Q: What does r2SCAN molecular dynamics give for one impact of a neutral 25 eV Ar atom on clean Cu(111) (incident along the normal, on a line that passes 1.39 Å from Cu at the top and 1.43 Å from Cu at the top, slab at 0 K, depths below the host's highest atom, negative above it) (remark: one trajectory, not a mean)?
A: The distance between the projectile and the closest atom at time 36.6 fs is 1.70 Å, the distance between the projectile and the closest atom at time 78.4 fs is 2.66 Å, the distance between the projectile and the closest atom at time 111.6 fs is 3.15 Å, the distance between the projectile and the closest atom at time 140.1 fs is 3.44 Å, the distance between the projectile and the closest atom at time 168.5 fs is 3.83 Å and the distance between the projectile and the closest atom at time 192.2 fs is 4.17 Å.